{"compound": "La-Pt-Zn-Ga compound La2PtZn4Ga3", "space_group": "P-4m2", "method": "r2SCAN meta-GGA", "plasma energy [eV]": 4.30, "rms Fermi velocity ⟨v_F²⟩^(1/2) [×10⁵ m/s]": 4.96, "λ × ρ_0 [×10⁻¹⁶ Ω m²]": 15.5, "ħω_p,min [eV]": 4.26, "maximum plasma energy ħω_p [eV]": 4.32, "figure of merit ρλ along the optimal transport axis [×10⁻¹⁶ Ω m²]": 15.0}
{"compound": "Ba-La-Au-Zn compound BaLaAu2Zn2", "space_group": "P-3m1", "method": "r2SCAN meta-GGA", "plasma energy [eV]": 4.16, "rms Fermi velocity ⟨v_F²⟩^(1/2) [×10⁵ m/s]": 5.67, "λ × ρ_0 [×10⁻¹⁶ Ω m²]": 17.5, "ħω_p,min [eV]": 2.68, "maximum plasma energy ħω_p [eV]": 4.72, "figure of merit ρλ along the optimal transport axis [×10⁻¹⁶ Ω m²]": 13.9}
{"compound": "Ta-V-Sn compound Ta5VSn2", "space_group": "P-4m2", "method": "r2SCAN meta-GGA", "plasma energy [eV]": 2.41, "rms Fermi velocity ⟨v_F²⟩^(1/2) [×10⁵ m/s]": 2.13, "λ × ρ_0 [×10⁻¹⁶ Ω m²]": 19.9, "ħω_p,min [eV]": 2.29, "maximum plasma energy ħω_p [eV]": 2.62, "figure of merit ρλ along the optimal transport axis [×10⁻¹⁶ Ω m²]": 18.3}
{"compound": "strontium aluminum germanide Sr2Al3Ge", "space_group": "Pmm2", "method": "r2SCAN meta-GGA", "plasma energy [eV]": 2.99, "rms Fermi velocity ⟨v_F²⟩^(1/2) [×10⁵ m/s]": 5.45, "λ × ρ_0 [×10⁻¹⁶ Ω m²]": 31.0, "ħω_p,min [eV]": 2.83, "maximum plasma energy ħω_p [eV]": 3.12, "figure of merit ρλ along the optimal transport axis [×10⁻¹⁶ Ω m²]": 28.0}